Y2PtTe, thin (11-20)-oriented layer, about 12 Å thick, orientation given in the ordered crystal's axes, with nickel in place of the outermost platinum
functional: HSE06
calculated band gap: 0.00 eV

Ni4ZnAl [C2/m], (1 0 0) surface plane, 15.3 Å thick
functional: HSE06
calculated band gap: 0.00 eV

Mg2Ru2P [P4/mbm], (1 0 0) surface plane, 12.0 Å thick
functional: LDA
calculated band gap: 0.00 eV

RhPdZnGa, (110) film, about 8 Å thick, with Al for the outermost Ga
functional: LDA
calculated band gap: 0.00 eV

Mg2SbAsTe4Br2 [Cm]
functional: HSEsol
calculated band gap: 1.51 eV

Sc2TiRu3Si3 [Amm2]
functional: HSE06
calculated band gap: 0.00 eV

TiCu2 [Cmcm], (1 0 0) surface plane, 7.9 Å thick
functional: HISS
calculated band gap: 0.00 eV

ordered Sc0.25In0.25Ga0.5N [C2/m], (0 1 0) surface plane, 4.7 Å thick
functional: LDA
calculated band gap: 0.00 eV

ZnSe (zinc monoselenide) [R-3m]
functional: HSE06+D3
calculated band gap: 2.49 eV
experiment: ZnSe (F-43m): band gap 2.7 eV (bulk)

Zr3TaTe8 [R-3m], two-dimensional (2D) nanosheet, 1L
functional: rVV10
calculated band gap: 0.00 eV

Nb4CrSi3, (101) film, about 9 Å thick, with Ta for the outermost Nb
functional: HISS
calculated band gap: 0.00 eV

Pt3Cu [P4/mmm]
functional: HSE06
calculated band gap: 0.00 eV

SrAu2ZnSn [I-4m2], (1 0 0) surface plane, 11.0 Å thick
functional: HISS
calculated band gap: 0.00 eV

Sr4BiTe2Br [I4/mmm], (100) surface, 13.2 Å film
functional: HSE06
calculated band gap: 1.76 eV

WCo [R-3m], (10-10) surface plane, 3.9 Å thick
functional: HSE06
calculated band gap: 0.00 eV

La2Pd2Ge [P4/mbm], (101) surface, 10.6 Å film
functional: HSE06
calculated band gap: 0.00 eV

TiCoAl [I4mm], (1 0 0) surface plane, 7.0 Å thick
functional: r2SCAN
calculated band gap: 0.00 eV

ordered PbS0.25Se0.5Te0.25 [P4/mmm], (1 1 0) surface plane, 12.3 Å thick
functional: HSE06
calculated band gap: 1.23 eV

Cs2NiBr5 [I4mm], (1 0 0) surface plane, 18.8 Å thick
functional: HISS
calculated band gap: 1.12 eV

TaVB3 [Cmcm], (0 0 1) surface plane, 7.6 Å thick
functional: HSE06
calculated band gap: 0.00 eV

double perovskite In2MnNiO6, (0 1 0) surface plane, 8.0 Å thick
functional: r2SCAN
calculated band gap: 1.16 eV

Zr2Ru3PdSi3 [Amm2], (1 1 0) surface plane, 7.1 Å thick
functional: HSE06
calculated band gap: 0.00 eV

PdGa3, thin (100)-oriented layer, ≈8 Å thick, Ga → Cd substitution at the outermost Ga sites
functional: optB88-vdW
calculated band gap: 0.00 eV

GaAl2N3, thin (010)-oriented layer, film thickness ~14 Å, {110}-oriented with respect to the parent cubic axes, Sc in place of the outermost Al
functional: HSE06
calculated band gap: 3.23 eV